Formula; Symmetry; Theory; Result
monoclinic U2ScBa3O9; Cm, monoclinic; r²SCAN+U; "electron mass (along b) 2.3 m_e; electron mass (at 14° from the normal to the bc plane) 11 m_e; electron mass (at 14° from c) 20 m_e"
orthorhombic PtRb2TeS; Imm2, orthorhombic; r²SCAN+rVV10; "electrons per atom (filled shells, Rb 4p) 6.0; band centre from the valence band top (filled shells, Rb 4p) -11.55 eV; electrons per atom (filled shells, Pt 5d) 9.0; band centre from the valence band top (filled shells, Pt 5d) -2.54 eV; electrons per atom (filled shells, Te 5s) 1.8; band centre from the valence band top (filled shells, Te 5s) -11.01 eV"
orthorhombic SnAl2MgSr; Imm2, orthorhombic; r2SCAN; "states at the Fermi level per eV per atom of its element (Sr 4d) 0.28; states at the Fermi level per eV per atom of its element (Al 3p) 0.25; states at the Fermi level per eV per atom of its element (Sn 5s) 0.085; states at the Fermi level per eV per atom of its element (Sn 5p) 0.21"
tetragonal AuRbSe2; P4/mbm, tetragonal; r²SCAN+rVV10; "nearest neighbours (Au–Se) 2.49 Å; nearest neighbours (Rb–Se) 3.53 Å"